Calculated properties

When O7ScSi2Y (C2/m) (C2 order with 67% unlike pairs) is calculated with MACE-MPA-0 (machine-learned potential), the compression modulus is 140 GPa. We ran PET-OMat-S (machine-learned potential) on LiLu4S8Sc (F-43m) and found that its compression modulus is 58 GPa. When ZnS (F-43m) (on the lattice of ZnSe) is calculated with DFT-PBEsol, the compression modulus is 39 GPa. In the lab, unstrained ZnS (cubic, F-43m) shows a bulk modulus of 76.5 GPa (single crystal, 293 K, from single-crystal elastic constants). When Cd3HgS6Zn2 (P3m1) is calculated with Stillinger-Weber (force field), the compression modulus is 76 GPa. When Cd3S5TeZn3 (P3m1) is calculated with PET-OMat-S (machine-learned potential), the compression modulus is 54 GPa. When C6PbSi5 (P3m1) is calculated with DFT-PBEsol, the compression modulus is 192 GPa. When GaO7ScSi2 (C2) is calculated with DFT-PBE, the compression modulus is 160 GPa. We ran rVV10 on GeSc2Te4 (R-3m) and found that its compression modulus is 34 GPa. We ran DFT-PBE on In4SbAs3 (P-43m) and found that its compression modulus is 45 GPa. We ran MACE-MPA-0 (machine-learned potential) on NbO (Pm-3m) and found that its compression modulus is 246 GPa. When HfSi2Ta (P4/mmm) is calculated with MACE-MPA-0 (machine-learned potential), the compression modulus is 130 GPa. When NaAsF6 (Fm-3m) is calculated with DFT-PBE, the compression modulus is 24 GPa.